Calculated properties

CHC adsorbed on Al/Sc-terminated Al3Sc(111) (cell cross-section 1.16 nm^2) was studied in optB88-vdW//rev-vdW-DF2 (remark: not checked against measurements; the surface itself rearranges; at best metastable in rev-vdW-DF2; lies above a mixture of thinner and denser layers in rev-vdW-DF2; may be far too high, as forms that rebuild the surface were set aside), where its mean formation energy per adsorbate (7.7 per nm², against CH4(g) and H2(g)) equals 3.24 eV.

Within rev-vdW-DF2, atomic H adlayer on Ir(111) (cell cross-section 1.03 nm^2) is found to have a mean formation energy per adsorbate (15.5 per nm², against H2(g)) of -0.44 eV, a mean formation energy per adsorbate (17.4 per nm², against H2(g)) of -0.40 eV, a mean formation energy per adsorbate (21.3 per nm², against H2(g)) of -0.34 eV and a mean formation energy per adsorbate (23.3 per nm², against H2(g)) of -0.30 eV.

an adlayer of CH3O on Al-terminated θ-CuAl2(001) (1.46 nm² cell) was studied in rev-vdW-DF2 (remark: not checked against measurements; the surface itself rearranges; may be far too high, as forms that rebuild the surface were set aside), where its mean formation energy per adsorbate (9.6 per nm², against CH4(g), H2O(g) and H2(g)) equals -0.19 eV and its mean formation energy per adsorbate (10.9 per nm², against CH4(g), H2O(g) and H2(g)) equals -0.07 eV.

an adlayer of CHC on Si-terminated IrSi(011) (axes b < a < c) (1.57 nm² cell) was studied in RPBE//rev-vdW-DF2 (remark: not checked against measurements), where its mean formation energy per adsorbate (0.6 per nm², against CH4(g) and H2(g)) equals 3.81 eV, its mean formation energy per adsorbate (2.5 per nm², against CH4(g) and H2(g)) equals 3.76 eV and its mean formation energy per adsorbate (10.2 per nm², against CH4(g) and H2(g)) equals 4.43 eV.

Within r²SCAN+rVV10//rev-vdW-DF2, Al/Rh-terminated RhAl(110) bearing a Cp adlayer (cell cross-section 1.77 nm^2) (remark: not checked against measurements) is found to have a mean formation energy per adsorbate (4.0 per nm², against CH4(g) and H2(g)) of 5.85 eV.

an adlayer of atomic I on Al-terminated Al3Ti(110) (1.4 nm² cell) was studied in r²SCAN+rVV10//rev-vdW-DF2 (remark: not checked against measurements; the surface itself rearranges), where its mean formation energy per adsorbate (8.6 per nm², against I2(g)) equals -1.28 eV.

Within optB88-vdW//rev-vdW-DF2, SiCl adsorbed on Co/Si-terminated CoSi2(110) (cell cross-section 1.21 nm^2) (remark: not checked against measurements; lies above a mixture of thinner and denser layers in rev-vdW-DF2) is found to have a mean formation energy per adsorbate (3.3 per nm², against SiH4(g), HCl(g) and H2(g)) of -1.55 eV, a mean formation energy per adsorbate (4.9 per nm², against SiH4(g), HCl(g) and H2(g)) of -1.57 eV and a mean formation energy per adsorbate (8.2 per nm², against SiH4(g), HCl(g) and H2(g)) of -1.53 eV.

Within rev-vdW-DF2, C2H5 adsorbed on Al/Ir-terminated IrAl(110) (cell cross-section 1.02 nm^2) (remark: not checked against measurements) is found to have a mean formation energy per adsorbate (1.0 per nm², against CH4(g) and H2(g)) of 1.03 eV, a mean formation energy per adsorbate (2.0 per nm², against CH4(g) and H2(g)) of 1.00 eV, a mean formation energy per adsorbate (2.9 per nm², against CH4(g) and H2(g)) of 0.99 eV, a mean formation energy per adsorbate (3.9 per nm², against CH4(g) and H2(g)) of 1.00 eV, a mean formation energy per adsorbate (4.9 per nm², against CH4(g) and H2(g)) of 1.01 eV and a mean formation energy per adsorbate (5.9 per nm², against CH4(g) and H2(g)) of 1.04 eV.

an adsorbed Cp layer on the Si-terminated TaSi2(10-12) surface (cell cross-section 2.04 nm^2) was studied in RPBE//rev-vdW-DF2 (remark: not checked against measurements; the surface itself rearranges), where its mean formation energy per adsorbate (5.4 per nm², against CH4(g) and H2(g)) equals 7.72 eV.

an adlayer of Cp on Si-terminated MnP-type RhSi(011) (axes b < a < c) (cell cross-section 1.58 nm^2) was studied in optB88-vdW//rev-vdW-DF2 (remark: not checked against measurements; a forced packing, past saturation), where its mean formation energy per adsorbate (5.7 per nm², against CH4(g) and H2(g)) equals 5.88 eV.

Within r²SCAN+rVV10//rev-vdW-DF2, CH3CH(CH3)O adsorbed on N/Ti-terminated TiN(100) (cell cross-section 1.07 nm^2) (remark: not checked against measurements; a forced packing, past saturation) is found to have a mean formation energy per adsorbate (7.5 per nm², against CH4(g), H2O(g) and H2(g)) of 2.02 eV.

Within rev-vdW-DF2, Cl adlayer on δ-Ni2Si (100) with Ni termination, indexed with b < a < c (cell cross-section 1.05 nm^2) (remark: not checked against measurements; the surface itself rearranges; at best metastable in rev-vdW-DF2) is found to have a mean formation energy per adsorbate (11.5 per nm², against Cl2(g)) of -1.33 eV and a mean formation energy per adsorbate (12.4 per nm², against Cl2(g)) of -1.15 eV.

CH3O adsorbed on Hf/N-terminated HfN(100) (cell cross-section 1.03 nm^2) was studied in optB88-vdW//rev-vdW-DF2 (remark: not checked against measurements; the program warned about an electronic state), where its mean formation energy per adsorbate (1.0 per nm², against CH4(g), H2O(g) and H2(g)) equals -0.93 eV, its mean formation energy per adsorbate (7.8 per nm², against CH4(g), H2O(g) and H2(g)) equals -1.08 eV, its mean formation energy per adsorbate (8.8 per nm², against CH4(g), H2O(g) and H2(g)) equals -1.04 eV and its mean formation energy per adsorbate (9.7 per nm², against CH4(g), H2O(g) and H2(g)) equals -0.92 eV.

adsorbed (CH3)3CN on the (110) surface of tungsten (cell cross-section 1.78 nm^2) was studied in optB88-vdW//rev-vdW-DF2 (remark: not checked against measurements), where its mean formation energy per adsorbate (0.6 per nm², against CH4(g), NH3(g) and H2(g)) equals 0.49 eV, its mean formation energy per adsorbate (1.1 per nm², against CH4(g), NH3(g) and H2(g)) equals 0.44 eV, its mean formation energy per adsorbate (1.7 per nm², against CH4(g), NH3(g) and H2(g)) equals 0.43 eV, its mean formation energy per adsorbate (2.2 per nm², against CH4(g), NH3(g) and H2(g)) equals 0.40 eV, its mean formation energy per adsorbate (2.8 per nm², against CH4(g), NH3(g) and H2(g)) equals 0.55 eV and its mean formation energy per adsorbate (3.4 per nm², against CH4(g), NH3(g) and H2(g)) equals 0.75 eV.

an adlayer of EtCp on Al-terminated RuAl(100) (1.07 nm² cell) was studied in r²SCAN+rVV10//rev-vdW-DF2 (remark: not checked against measurements), where its mean formation energy per adsorbate (0.9 per nm², against CH4(g) and H2(g)) equals 6.75 eV, its mean formation energy per adsorbate (1.9 per nm², against CH4(g) and H2(g)) equals 6.70 eV, its mean formation energy per adsorbate (2.8 per nm², against CH4(g) and H2(g)) equals 6.71 eV and its mean formation energy per adsorbate (3.7 per nm², against CH4(g) and H2(g)) equals 7.08 eV.

an adlayer of CHC on the Al-terminated (110) surface of Al3Ta (cell cross-section 1.4 nm^2) was studied in optB88-vdW//rev-vdW-DF2 (remark: not checked against measurements; the surface itself rearranges; lies above a mixture of thinner and denser layers in rev-vdW-DF2), where its mean formation energy per adsorbate (5.7 per nm², against CH4(g) and H2(g)) equals 3.14 eV.

Within RPBE//rev-vdW-DF2, a layer of CHC adsorbed on the silicon-terminated (210) face of TiSi (indexed with b < c < a) (cell cross-section 0.97 nm^2) (remark: not checked against measurements; the surface itself rearranges) is found to have a mean formation energy per adsorbate (6.2 per nm², against CH4(g) and H2(g)) of 3.91 eV, a mean formation energy per adsorbate (7.2 per nm², against CH4(g) and H2(g)) of 4.03 eV and a mean formation energy per adsorbate (9.2 per nm², against CH4(g) and H2(g)) of 4.15 eV.

a layer of adsorbed SiH on Si/Ti-terminated C54-phase TiSi2(131) (lattice parameters a < b < c) (cell cross-section 1.11 nm^2) was studied in optB88-vdW//rev-vdW-DF2 (remark: not checked against measurements; at best metastable in rev-vdW-DF2), where its mean formation energy per adsorbate (10.9 per nm², against SiH4(g) and H2(g)) equals -0.39 eV.

an adlayer of atomic F on Rh(111) (1.01 nm² cell) was studied in rev-vdW-DF2, where its mean formation energy per adsorbate (13.9 per nm², against F2(g)) equals -2.18 eV and its mean formation energy per adsorbate (15.9 per nm², against F2(g)) equals -2.05 eV.

an adlayer of ZrCp on Si-terminated ZrSi2(021) (axes c < a < b) (cell cross-section 1.53 nm^2) was studied in RPBE//rev-vdW-DF2 (remark: not checked against measurements), where its mean formation energy per adsorbate (5.2 per nm², against Zr(s), CH4(g) and H2(g)) equals 5.92 eV.

Within optB88-vdW//rev-vdW-DF2, a layer of adsorbed (CH3)3CN on Si-terminated hexagonal MoSi2(10-11) (cell cross-section 1.78 nm^2) (remark: not checked against measurements) is found to have a mean formation energy per adsorbate (0.6 per nm², against CH4(g), NH3(g) and H2(g)) of 1.56 eV, a mean formation energy per adsorbate (1.1 per nm², against CH4(g), NH3(g) and H2(g)) of 1.56 eV, a mean formation energy per adsorbate (1.7 per nm², against CH4(g), NH3(g) and H2(g)) of 1.57 eV, a mean formation energy per adsorbate (2.2 per nm², against CH4(g), NH3(g) and H2(g)) of 1.58 eV, a mean formation energy per adsorbate (2.8 per nm², against CH4(g), NH3(g) and H2(g)) of 1.70 eV and a mean formation energy per adsorbate (3.4 per nm², against CH4(g), NH3(g) and H2(g)) of 1.90 eV.

Within RPBE//rev-vdW-DF2, atomic Si adlayer on Ru(10-11) (cell cross-section 0.93 nm^2) is found to have a mean formation energy per adsorbate (17.3 per nm², against SiH4(g) and H2(g)) of -0.82 eV and a mean formation energy per adsorbate (19.4 per nm², against SiH4(g) and H2(g)) of -0.69 eV.

Within optB88-vdW//rev-vdW-DF2, an adlayer of atomic N on Ni/Si-terminated NiSi(010) (axes b < a < c) (1.16 nm² cell) (remark: not checked against measurements; the surface itself rearranges; the program warned about an electronic state) is found to have a mean formation energy per adsorbate (15.6 per nm², against N2(g)) of -0.35 eV.

Within rev-vdW-DF2, CH3CH(CH2)CH3 adsorbed on Al/Ni-terminated NiAl(110) (cell cross-section 0.94 nm^2) (remark: not checked against measurements) is found to have a mean formation energy per adsorbate (1.1 per nm², against CH4(g) and H2(g)) of 2.56 eV, a mean formation energy per adsorbate (2.1 per nm², against CH4(g) and H2(g)) of 2.51 eV, a mean formation energy per adsorbate (3.2 per nm², against CH4(g) and H2(g)) of 2.51 eV, a mean formation energy per adsorbate (4.3 per nm², against CH4(g) and H2(g)) of 2.52 eV and a mean formation energy per adsorbate (5.3 per nm², against CH4(g) and H2(g)) of 2.88 eV.

adsorbed CH on the (111) surface of copper (cell cross-section 0.9 nm^2) was studied in r²SCAN+rVV10//rev-vdW-DF2 (remark: the surface itself rearranges; at best metastable in rev-vdW-DF2), where its mean formation energy per adsorbate (8.9 per nm², against CH4(g) and H2(g)) equals 2.55 eV.

Within r²SCAN+rVV10//rev-vdW-DF2, NH adsorbed on Si/Ti-terminated Ti5Si3(0001) (cell cross-section 1.44 nm^2) (remark: not checked against measurements; run without spin, with rev-vdW-DF2's change with spin added; the program warned about an electronic state) is found to have a mean formation energy per adsorbate (0.7 per nm², against NH3(g) and H2(g)) of -2.10 eV and a mean formation energy per adsorbate (2.8 per nm², against NH3(g) and H2(g)) of -1.68 eV.

Within rev-vdW-DF2, C/RuSi(110) with mixed Ru/Si termination (CsCl-type) (cell cross-section 0.97 nm^2) (remark: not checked against measurements; the surface itself rearranges; at best metastable in rev-vdW-DF2) is found to have a mean formation energy per adsorbate (14.4 per nm², against CH4(g) and H2(g)) of 2.74 eV.

an adlayer of Me-amd on Si-terminated NiSi2(111) (1.54 nm² cell, Me-amd: N,N'-dimethylacetamidinate) was studied in optB88-vdW//rev-vdW-DF2 (remark: not checked against measurements; at best metastable in rev-vdW-DF2; a forced packing, past saturation), where its mean formation energy per adsorbate (4.6 per nm², against CH4(g), NH3(g) and H2(g)) equals 4.03 eV.

Within RPBE//rev-vdW-DF2, the Si-terminated PtSi(011) surface with adsorbed H atoms (lattice axes b < a < c) (cell cross-section 1.58 nm^2) (remark: not checked against measurements) is found to have a mean formation energy per adsorbate (0.6 per nm², against H2(g)) of -0.59 eV, a mean formation energy per adsorbate (2.5 per nm², against H2(g)) of -0.60 eV, a mean formation energy per adsorbate (5.1 per nm², against H2(g)) of -0.59 eV, a mean formation energy per adsorbate (7.6 per nm², against H2(g)) of -0.33 eV, a mean formation energy per adsorbate (10.1 per nm², against H2(g)) of -0.20 eV and a mean formation energy per adsorbate (12.7 per nm², against H2(g)) of -0.06 eV.

adsorbed BH on the (111) surface of nickel (cell cross-section 0.85 nm^2) was studied in rev-vdW-DF2 (remark: not checked against measurements; lies above a mixture of thinner and denser layers in rev-vdW-DF2), where its mean formation energy per adsorbate (16.5 per nm², against BH3(g) and H2(g)) equals -1.40 eV.

an adlayer of atomic Cl on Si-terminated tetragonal WSi2(112) (1.24 nm² cell) was studied in r²SCAN+rVV10//rev-vdW-DF2 (remark: not checked against measurements; the surface itself rearranges; lies above a mixture of thinner and denser layers in rev-vdW-DF2; may be far too high, as forms that rebuild the surface were set aside), where its mean formation energy per adsorbate (11.3 per nm², against Cl2(g)) equals -1.73 eV.

adsorbed SiH3 on the (0001) surface of cobalt (cell cross-section 0.85 nm^2) was studied in r²SCAN+rVV10//rev-vdW-DF2 (remark: not checked against measurements), where its mean formation energy per adsorbate (1.2 per nm², against SiH4(g) and H2(g)) equals -1.66 eV and its mean formation energy per adsorbate (2.4 per nm², against SiH4(g) and H2(g)) equals -1.60 eV.